First-principles data

When the reaction O-[C4H12NSi]* + HfCl4 → O-HfCl3* + [C4H12NSi]Cl at a full inhibitor layer of bis(dimethylamino)dimethylsilane (bound by SiMe2(NMe2)2 + H* → SiC4H12N* + C2H7N; 2.0 per nm²) on OH- and NH-terminated β-Si3N4(0001) (6.0 OH/nm², 6.0 NH/nm²) (1.50 nm² surface unit cell, gas-phase pressure of 10 Pa) is calculated with transition-state theory on rev-vdW-DF2//r2SCAN+rVV10 (remark: not checked against measurements; the slab has a lower form; with estimated vibrations), the log10 of the rate constant of the reaction from the adsorbed state in s⁻¹ (250 °C) is -10.4. When an MFM capacitor at 0 V (ferroelectric: tetragonal P4mm KNbO3 (001), both electrodes: Al (001)) (16 cation planes thick, ending in NbO2 below and KO above, fcc Al strained to fit the film, abrupt single-domain model, at the top electrode) is calculated with LDA on r2SCAN+rVV10 geometries (remark: the same calculation in r2SCAN+rVV10 missed its lab check; an electrode reconstructed; sensitive to the k-mesh; carriers spilled into the film in r2SCAN+rVV10, so barriers and fields reflect a pinned band edge, not the interface; includes any change in the interface's bonding), the change in the electron barrier on polarization switching (pointing away from the electrode minus toward it) is 0.23 eV. When the gas-phase reaction SeHMe → SeMe + H is calculated with PBE0-D3(BJ), the Se-H distance to the leaving ligand in the reactant is 1.466 Å, the total Wiberg-Mayer bond order to the leaving ligand is 0.98, the relaxed force constant of the bond that breaks is 346 N/m, the Bader charge on the leaving ligand in the reactant is -0.11 e and the electronic dissociation energy to unrelaxed fragments is 335 kJ/mol. When zinc- and zirconium-codoped wurtzite AlN, with 8.33% and 8.33% of cation sites occupied, respectively (single-domain (0001) epitaxial film, -3% biaxial strain, alloy modeled by one Al40Zn4Zr4N48 SQS) is calculated with DFT-PBEsol (remark: the same calculation in r2SCAN+rVV10 missed its lab check), the piezoelectric constant d33,f of a clamped film (along its normal) is 3.51 pm/V. When the reaction O-Si(nPr)(OMe)2* + H2O → O-Si(nPr)(OH)(OMe)* + MeOH (co-reactant's ligand exchange; following O-H* + Si(nPr)(OMe)3 → O-Si(nPr)(OMe)2* + MeOH; the grafted Si is bonded to one O of the surface) on hydroxylated (101) surface of α-cristobalite SiO2, 4.9 OH nm⁻², all single silanols (1.63 nm² slab cell) is calculated with transition-state theory on ωB97M-V//r2SCAN+rVV10 with a CCSD(T) cluster correction (remark: r2SCAN+rVV10 missed its lab check on barriers; a higher saddle may lie on the way), the log10 of the rate of crossing the barrier in s⁻¹ (from the gas at 1 Torr, per free site, 100 °C) is -10.7, the log10 of the rate of crossing the barrier in s⁻¹ (from the gas at 1 Torr, per free site, 200 °C) is -8.3, the log10 of the rate of crossing the barrier in s⁻¹ (from the gas at 1 Torr, per free site, 300 °C) is -6.8, the log10 of the rate of crossing the barrier in s⁻¹ (from the gas at 1 Torr, per free site, 400 °C) is -5.7, the log10 of the rate constant of crossing the barrier in s⁻¹ (from the adsorbed state, 100 °C) is -7.4 and the log10 of the rate constant of crossing the barrier in s⁻¹ (from the adsorbed state, 200 °C) is -3.4. We ran HSE06+rVV10 on r2SCAN+rVV10 geometries on Y adatom on free-standing 1H-WS2 monolayer with a W monovacancy (remark: the same calculation in r2SCAN+rVV10 missed its lab check) and found that its binding energy (at its deepest site, against the free atom, positive if bound) is 11.15 eV, its energy relative to the free atom (at the transition state for passing through) is -7.21 eV, its energy relative to an adatom on the pristine sheet (at its deepest site) is -9.31 eV and its energy relative to an adatom on the pristine sheet (at the transition state for passing through) is -5.37 eV. We ran ωB97M-V with measured sublimation enthalpies on the reaction Ir(acac)3(g) + 57/4 O2(g) → Ir(s) + 9 CO2(g) + 6 CO(g) + 21/2 H2O(g) (acac: acetylacetonate) (remark: this method missed its lab check) and found that its reaction enthalpy at 298 K is -57.14 eV. When the reaction CH3NC* → CH2NC* + H* on Si-terminated MnP-type RhSi(011) (axes b < a < c) is calculated with r2SCAN+rVV10//rev-vdW-DF2 (remark: the same calculation in rev-vdW-DF2 missed its lab check), the activation barrier from the adsorbed reactant is 1.31 eV. We ran LAK on r2SCAN geometries on an O atom (bonded to 3 Ga; 3.93 Å from the defect) at an O vacancy (charge +2; the missing O was bonded to 1 Ga and 2 Zn; nearest metals Zn at 2.2 Å, Ga at 2.3 Å, Zn at 2.5 Å, Zn at 3.1 Å and Ga at 3.7 Å) in InGaZnO4 (amorphous, low density, 5.53 g/cm³) (remark: such values missed their lab check; a learned potential made the glass) and found that its quadrupole coupling C_Q of ¹⁷O is 4.38 MHz. We ran RPA@PBEsol//r2SCAN+rVV10 on SiH4/hydroxylated anatase TiO2(001), terminal OH density 4.7 nm⁻² (molecular adsorption, coverage 0.78 nm⁻²) (remark: not checked against measurements; the real surface's reconstruction is left out) and found that its adsorption energy (negative if bound) is -0.20 eV. We ran scalar-relativistic ωB97M-V on an isolated neutral Br–Nb atom pair (lowest state found, referenced to the free atoms) (remark: not checked against measurements) and found that its interaction energy (1.3 Å apart) is 51.54 eV, its interaction energy (1.4 Å apart) is 32.79 eV, its interaction energy (1.5 Å apart) is 20.30 eV, its interaction energy (1.6 Å apart) is 11.91 eV, its interaction energy (1.8 Å apart) is 2.520 eV and its interaction energy (2 Å apart) is -1.617 eV. When gaseous In(allyl) is calculated with PBE0-D3(BJ), the dipole moment is 0.72 D, the HOMO energy is -5.64 eV, the computed HOMO-LUMO gap is 4.09 eV, the zero-point energy is 178.8 kJ/mol, the standard entropy at 298 K is 316 J/(mol K) and the harmonic wavenumber of the strongest infrared band is 817 cm-1.